## cubic Cs2AgBiBr6 [Fm-3m], -0.75% uniaxial strain along [111]
GLLB-SC results
hole effective mass mh* harmonically averaged over directions: 0.397 m0

## tetragonal Ca2TiSnO6 [I4/m]
LDA+U results
remark: doubtful
hole effective mass mh* harmonically averaged over directions: 2.411 m0

## monoclinic Zn2GaSc3O8 [Cm], on the lattice of Zn2GaAl3O8
PBEsol results
hole effective mass mh* harmonically averaged over directions: 1.213 m0

## rhombohedral MgCd2ZnO4 [R3m]
LDA results
remark: doubtful: the gap is so narrow that the bands may be inverted
hole effective mass mh* harmonically averaged over directions: 0.185 m0

## orthorhombic ordered Hf0.25Zr0.75O2 [Amm2]
r²SCAN results
remark: doubtful
hole effective mass mh* harmonically averaged over directions: 1.592 m0

## orthorhombic Sr2OI2 [Cmmm]
LAK results
remark: doubtful
hole effective mass mh* harmonically averaged over directions: 0.583 m0

## orthorhombic KSn3P3 [Pnma], -3.6% uniaxial strain along [010]
PBE results
hole effective mass mh* harmonically averaged over directions: 0.713 m0
uniaxial stress (+ tensile, − compressive): -2.511 GPa

## cubic SiO2 [Fd-3m]
rev-vdW-DF2 results
remark: doubtful
hole effective mass mh* harmonically averaged over directions: 1.536 m0

## trigonal Cu2GaScO4 [P-3m1]
vdW-DF-cx results
remark: doubtful
hole effective mass mh* harmonically averaged over directions: 1.226 m0

## trigonal SrCd2F6 [P-3m1]
revPBE+D3(BJ) results
remark: doubtful
hole effective mass mh* harmonically averaged over directions: 4.342 m0

## orthorhombic ordered Cd0.5Zn0.5Te [Pmm2], +1.5% biaxial strain in the (001) plane, other dimensions held
PBE results
hole effective mass mh* harmonically averaged over directions: 0.141 m0
energy relative to the unstrained structure: 3.316 meV/atom
avg. in-plane stress (+ = tension): 1.190 GPa

## orthorhombic K2TiAs2 [Ibam]
PBE results
remark: doubtful
hole effective mass mh* harmonically averaged over directions: 0.357 m0

## trigonal LaLuAl2O6 [P-3m1], at 3 GPa
r²SCAN results
hole effective mass mh* harmonically averaged over directions: 2.044 m0

## CdZnS2 [P3m1], +1.5% uniaxial strain along [1-100]
GLLB-SC results
hole effective mass mh* harmonically averaged over directions: 0.545 m0

## tetragonal Sr2ZrHfO6 [P4mm]
PBE results
remark: doubtful
hole effective mass mh* harmonically averaged over directions: 1.489 m0

## trigonal ScGe2SbTe5 [P3m1]
rev-vdW-DF2 results
hole effective mass mh* harmonically averaged over directions: 0.128 m0

## BaMgC2O6 [R-3m], +2.25% biaxial strain in the (10-10) plane, other dimensions held
PBE results
hole effective mass mh* harmonically averaged over directions: 1.943 m0
energy relative to the unstrained structure: 5.428 meV/atom
avg. in-plane stress (+ = tension): 3.281 GPa

## monoclinic GeSi2O6 [C2], +2% biaxial strain in the (001) plane
PBE+D3(BJ) results
remark: doubtful
hole effective mass mh* harmonically averaged over directions: 3.337 m0

## 3C-SiC [F-43m], -1.5% uniaxial strain along [001]
PBE results
hole effective mass mh* harmonically averaged over directions: 0.490 m0
energy relative to the unstrained structure: 2.359 meV/atom
uniaxial stress (+ tensile, − compressive): -4.688 GPa
experiment: unstrained SiC (3C, F-43m): hole mass = 0.45 m_e

## NaCl-type NaBr, -1.2% biaxial strain in the (001) plane
PBE+D3(BJ) results
hole effective mass mh* harmonically averaged over directions: 0.949 m0
energy relative to the unstrained structure: 1.394 meV/atom
avg. in-plane stress (+ = tension): -0.753 GPa

## moschelite (HgI) [I4/mmm], at 3 GPa
LDA (VWN) results
hole effective mass mh* harmonically averaged over directions: 0.340 m0

## trigonal LiAlS2 [P3m1]
PBEsol results
remark: doubtful
hole effective mass mh* harmonically averaged over directions: 0.929 m0

## monoclinic K2SnBr6, -1% biaxial strain in the (001) plane
PBEsol results
remark: doubtful
hole effective mass mh* harmonically averaged over directions: 2.909 m0

## rhombohedral Al7PAs6 [R3m]
PBE results
hole effective mass mh* harmonically averaged over directions: 0.256 m0

## spinel Sn3N4 [Fd-3m], at 12 GPa
PBEsol results
remark: doubtful
hole effective mass mh* harmonically averaged over directions: 0.797 m0

## trigonal Cd2HgZnS4 [P3m1], -1.6% biaxial strain in the (0001) plane
PBE results
hole effective mass mh* harmonically averaged over directions: 0.280 m0
energy relative to the unstrained structure: 3.947 meV/atom
avg. in-plane stress (+ = tension): -1.513 GPa

## cubic NaIn5S8 [F-43m]
PBEsol results
remark: doubtful
hole effective mass mh* harmonically averaged over directions: 1.112 m0

## WSSe [P-3m1], +2% biaxial strain in the (0001) plane
r²SCAN results
remark: doubtful: the gap is so narrow that the bands may be inverted
hole effective mass mh* harmonically averaged over directions: 0.744 m0

## monoclinic Ti3GeO8 [P2]
PBEsol+U results
hole effective mass mh* harmonically averaged over directions: 1.806 m0

## orthorhombic Sc2SnO5 [Cmcm]
PBEsol results
hole effective mass mh* harmonically averaged over directions: 1.574 m0

## hexagonal LiAlC [P6_3/mmc]
PBEsol results
hole effective mass mh* harmonically averaged over directions: 0.608 m0

## tetragonal LiLaTi2O6 [I-42m], at 1.5 GPa
RPBE results
remark: doubtful
hole effective mass mh* harmonically averaged over directions: 2.325 m0